Simulation summary

compound & case & method & remark & result \\
\hline
reaction [Cu(OH)(H2O)](aq) ⇌ [Cu(OH)2]⁻(aq) + H⁺(aq) & - & ωB97M-V/SMD//B3LYP-D4 with 12 explicit outer waters & this method missed its lab check; the method's mean absolute error on like measurements is 1.6 log units & pK_a at 25 °C 10.5; standard molar Gibbs energy of reaction at 25 °C 60.0 kJ mol⁻¹ \\
reaction [Hf(C6H4O2)(OH)2(H2O)2](aq) ⇌ [Hf(C6H4O2)(OH)3(H2O)]⁻(aq) + H⁺(aq) & ligand, in any protonation state: catecholate & r²SCAN-D4/SMD//B3LYP-D4 with 12 explicit outer waters & the same calculation in ωB97M-V/SMD missed its lab check; the method's mean absolute error on like measurements is 2.6 log units & pK_a at 25 °C 4.1 \\
reaction [TaO(C2H4NO2)(OH)2(H2O)](aq) ⇌ [TaO(C2H4NO2)(OH)3]⁻(aq) + H⁺(aq) & ligand, in any protonation state: glycinate & r²SCAN-D4/SMD//B3LYP-D4 with no outer waters and a literature proton hydration energy & the same calculation in ωB97M-V/SMD missed its lab check; the method's mean absolute error on like measurements is 4.0 log units & pK_a at 25 °C 6.0 \\
loss of H⁺ from the C2H4N3⁺ cation to give neutral C2H3N3 in water & ligand, in any protonation state: 1,2,3-triazole & ωB97M-V/SMD//B3LYP-D4 with 12 explicit outer waters & the method's mean absolute error on like measurements is 1.1 log units & pK_a at 25 °C 0.3; standard molar Gibbs energy of reaction at 25 °C 1.8 kJ mol⁻¹ \\
reaction [In(C3H2O4)(H2O)4]⁺(aq) ⇌ [In(C3H2O4)(OH)(H2O)3](aq) + H⁺(aq) & ligand, in any protonation state: malonate & DLPNO-CCSD(T)/CBS//B3LYP-D4 plus ωB97M-V/SMD solvation with no outer waters and a literature proton hydration energy & the same calculation in ωB97M-V/SMD missed its lab check; the method's mean absolute error on like measurements is 4.4 log units & pK_a at 25 °C 1.8 \\
reaction [P(OH)4]⁺(aq) ⇌ [PO(OH)3](aq) + H⁺(aq) & - & ωB97M-V/C-PCM//B3LYP-D4 with no outer waters and a literature proton hydration energy & the same calculation in ωB97M-V/SMD missed its lab check & pK_a at 25 °C -13.7 \\
the aqueous equilibrium C2H5O7P2³⁻ ⇌ C2H4O7P2⁴⁻ + H⁺ & ligand, in any protonation state: 1-hydroxyethane-1,1-diphosphonate & r²SCAN-D4/SMD//B3LYP-D4 with 12 explicit outer waters & the method's mean absolute error on like measurements is 2.0 log units & pK_a at 25 °C 10.5 \\
aqueous-phase reaction C6H13NO4 = C6H12NO4⁻ + H⁺ & ligand, in any protonation state: bicinate & ωB97M-V/C-PCM//B3LYP-D4 with no outer waters and a literature proton hydration energy & the same calculation in ωB97M-V/SMD missed its lab check & pK_a at 25 °C 8.8 \\
the aqueous equilibrium [Pb(NO3)(H2O)4]⁺ ⇌ [Pb(NO3)(OH)(H2O)3] + H⁺ & ligand, in any protonation state: nitrate & PBE0-D3(BJ)/SMD//B3LYP-D4 with 12 explicit outer waters & the same calculation in ωB97M-V/SMD missed its lab check; the method's mean absolute error on like measurements is 2.2 log units & pK_a at 25 °C 3.4 \\
[WO2F2(OH)(H2O)]⁻ = [WO2F2(OH)2]²⁻ + H⁺ (aqueous) & - & ωB97M-V/SMD//B3LYP-D4 with no outer waters and a literature proton hydration energy & this method missed its lab check; the method's mean absolute error on like measurements is 4.1 log units & pK_a at 25 °C 8.7; standard molar Gibbs energy of reaction at 25 °C 49.9 kJ mol⁻¹ \\
aqueous-phase conversion of [Co(CH2N5)(H2O)5]⁺ to [Co(CH2N5)(OH)(H2O)3] with release of H2O and H⁺ & ligand, in any protonation state: 5-aminotetrazolate & LC-ωPBE-D3(BJ)/SMD//B3LYP-D4 with no outer waters and a literature proton hydration energy & the same calculation in ωB97M-V/SMD missed its lab check; the method's mean absolute error on like measurements is 4.1 log units & pK_a at 25 °C 10.4 \\
aqueous-phase reaction FeCl2(H2O)4 → FeCl2(OH)(H2O)⁻ + 2 H2O + H⁺ & - & r²SCAN-D4/SMD//B3LYP-D4 with no outer waters and a literature proton hydration energy & the same calculation in ωB97M-V/SMD missed its lab check; the method's mean absolute error on like measurements is 4.0 log units & pK_a at 25 °C 6.8 \\
aqueous equilibrium [NiCl3(H2O)3]⁻ ⇌ [NiCl3(OH)(H2O)]²⁻ + H2O + H⁺ & - & r²SCAN-D4/SMD//B3LYP-D4 with no outer waters and a literature proton hydration energy & the same calculation in ωB97M-V/SMD missed its lab check; the method's mean absolute error on like measurements is 4.0 log units; a species may have a lower form & pK_a at 25 °C 16.7 \\
acid dissociation [Ru(C2H4NO2)(H2O)4]²⁺ ⇌ [Ru(C2H4NO2)(OH)(H2O)3]⁺ + H⁺ in water & ligand, in any protonation state: glycinate & ωB97M-V/C-PCM//B3LYP-D4 with no outer waters and a literature proton hydration energy & the same calculation in ωB97M-V/SMD missed its lab check & pK_a at 25 °C -7.6 \\
reaction [Ta(C2O4)(OH)3(H2O)](aq) ⇌ [Ta(C2O4)(OH)4]⁻(aq) + H⁺(aq) & ligand, in any protonation state: oxalate & r²SCAN-D4/SMD//B3LYP-D4 with 12 explicit outer waters & the same calculation in ωB97M-V/SMD missed its lab check; the method's mean absolute error on like measurements is 2.6 log units & pK_a at 25 °C -1.2 \\
aqueous-phase conversion of [Cd(HO2)(H2O)5]⁺ to [Cd(H2O2)(OH)2(H2O)2] with release of H2O and H⁺ & ligand, in any protonation state: peroxide & ωB97M-V/SMD//B3LYP-D4 with no outer waters and a literature proton hydration energy & this method missed its lab check; the method's mean absolute error on like measurements is 4.1 log units; a structure keeps a stray imaginary mode & pK_a at 25 °C 9.8; standard molar Gibbs energy of reaction at 25 °C 56.0 kJ mol⁻¹ \\
acid dissociation [Ru(HO2)(H2O)5]²⁺ ⇌ [Ru(HO2)(OH)(H2O)4]⁺ + H⁺ in water & ligand, in any protonation state: peroxide & PBE0-D3(BJ)/SMD//B3LYP-D4 with no outer waters and a literature proton hydration energy & the same calculation in ωB97M-V/SMD missed its lab check; the method's mean absolute error on like measurements is 4.1 log units & pK_a at 25 °C 1.7 \\
acid dissociation [IrCl(H2O)5]²⁺ ⇌ [IrCl(OH)(H2O)4]⁺ + H⁺ in water & - & LC-ωPBE-D3(BJ)/SMD//B3LYP-D4 with no outer waters and a literature proton hydration energy & the same calculation in ωB97M-V/SMD missed its lab check; the method's mean absolute error on like measurements is 4.1 log units; a structure keeps a stray imaginary mode & pK_a at 25 °C 2.2 \\
the aqueous equilibrium [GaF2(H2O)4]⁺ ⇌ [GaF2(OH)(H2O)3] + H⁺ & - & r²SCAN-D4/SMD//B3LYP-D4 with no outer waters and a literature proton hydration energy & the same calculation in ωB97M-V/SMD missed its lab check; the method's mean absolute error on like measurements is 4.0 log units & pK_a at 25 °C 4.7 \\
acid dissociation [Pb(OH)2(H2O)2] ⇌ [Pb(OH)3]⁻ + H2O + H⁺ in aqueous solution & - & ωB97M-V/SMD//B3LYP-D4 with 12 explicit outer waters & this method missed its lab check; the method's mean absolute error on like measurements is 1.6 log units & pK_a at 25 °C 11.9; standard molar Gibbs energy of reaction at 25 °C 68.1 kJ mol⁻¹ \\
dissociation of [Y(OH)(H2O)7]²⁺ into [Y(OH)2(H2O)5]⁺, H2O and H⁺ in water & - & ωB97M-V/SMD//B3LYP-D4 with 12 explicit outer waters & this method missed its lab check; the method's mean absolute error on like measurements is 1.6 log units & pK_a at 25 °C 9.7; standard molar Gibbs energy of reaction at 25 °C 55.2 kJ mol⁻¹ \\
[CdF3(H2O)3]⁻ = [CdF3(OH)(H2O)2]²⁻ + H⁺ (aqueous) & - & PBE0-D3(BJ)/SMD//B3LYP-D4 with 12 explicit outer waters & the same calculation in ωB97M-V/SMD missed its lab check; the method's mean absolute error on like measurements is 2.2 log units & pK_a at 25 °C 11.8 \\
reaction [Ti(OH)(H2O)5]³⁺ ⇌ [TiO(H2O)5]²⁺ + H⁺ in aqueous solution & - & DLPNO-CCSD(T)/CBS//B3LYP-D4 plus ωB97M-V/SMD solvation with no outer waters and a literature proton hydration energy & the same calculation in ωB97M-V/SMD missed its lab check; the method's mean absolute error on like measurements is 4.4 log units & pK_a at 25 °C -23.8 \\
the aqueous equilibrium [In(H3SiO4)(H2O)5]²⁺ ⇌ [In(H3SiO4)(OH)(H2O)4]⁺ + H⁺ & ligand, in any protonation state: silicate & r²SCAN-D4/SMD//B3LYP-D4 with 12 explicit outer waters & the same calculation in ωB97M-V/SMD missed its lab check; the method's mean absolute error on like measurements is 2.6 log units & pK_a at 25 °C -1.4 \\
dissociation of [Hf(OH)2(H2O)6]²⁺ into [Hf(OH)3(H2O)4]⁺, H2O and H⁺ in water & - & ωB97M-V/SMD//B3LYP-D4 with no outer waters and a literature proton hydration energy & this method missed its lab check; the method's mean absolute error on like measurements is 4.1 log units & pK_a at 25 °C -1.7; standard molar Gibbs energy of reaction at 25 °C -9.7 kJ mol⁻¹ \\
aqueous equilibrium [Ce(NH3)(H2O)8]⁴⁺ ⇌ [Ce(NH3)(OH)(H2O)7]³⁺ + H⁺ & - & r²SCAN-D4/SMD//B3LYP-D4 with no outer waters and a literature proton hydration energy & the same calculation in ωB97M-V/SMD missed its lab check; the method's mean absolute error on like measurements is 4.0 log units & pK_a at 25 °C -7.8 \\
loss of H⁺ from the CH3N4⁺ cation to give neutral CH2N4 in water & ligand, in any protonation state: tetrazolate & LC-ωPBE-D3(BJ)/SMD//B3LYP-D4 with no outer waters and a literature proton hydration energy & the same calculation in ωB97M-V/SMD missed its lab check; the method's mean absolute error on like measurements is 3.8 log units & pK_a at 25 °C -4.4 \\
aqueous deprotonation C2HO4⁻ → C2O4²⁻ + H⁺ & ligand, in any protonation state: oxalate & r²SCAN-D4/SMD//B3LYP-D4 with no outer waters and a literature proton hydration energy & the same calculation in ωB97M-V/SMD missed its lab check; the method's mean absolute error on like measurements is 3.4 log units & pK_a at 25 °C 9.3 \\
dissociation of [Pb(H2O)6]²⁺ into [Pb(OH)(H2O)4]⁺, H2O and H⁺ in water & - & DLPNO-CCSD(T)/CBS//B3LYP-D4 plus ωB97M-V/SMD solvation with no outer waters and a literature proton hydration energy & the same calculation in ωB97M-V/SMD missed its lab check; the method's mean absolute error on like measurements is 4.4 log units & pK_a at 25 °C 5.8 \\
aqueous equilibrium [CuF3(H2O)3]⁻ ⇌ [CuF3(OH)(H2O)]²⁻ + H2O + H⁺ & - & ωB97M-V/SMD//B3LYP-D4 with 12 explicit outer waters & this method missed its lab check; the method's mean absolute error on like measurements is 1.6 log units & pK_a at 25 °C 9.3; standard molar Gibbs energy of reaction at 25 °C 52.9 kJ mol⁻¹ \\
acid dissociation [Mn(C3H4N2)(H2O)5]²⁺ ⇌ [Mn(C3H4N2)(OH)(H2O)4]⁺ + H⁺ in water & ligand, in any protonation state: pyrazole & ωB97M-V/SMD//B3LYP-D4 with 12 explicit outer waters & this method missed its lab check; the method's mean absolute error on like measurements is 1.6 log units & pK_a at 25 °C 9.0; standard molar Gibbs energy of reaction at 25 °C 51.3 kJ mol⁻¹ \\
the aqueous equilibrium [Fe(C2HO4)(H2O)5]²⁺ ⇌ [Fe(C2O4)(H2O)4]⁺ + H2O + H⁺ & ligand, in any protonation state: oxalate & r²SCAN-D4/SMD//B3LYP-D4 with no outer waters and a literature proton hydration energy & the same calculation in ωB97M-V/SMD missed its lab check; the method's mean absolute error on like measurements is 4.0 log units & pK_a at 25 °C -10.7 \\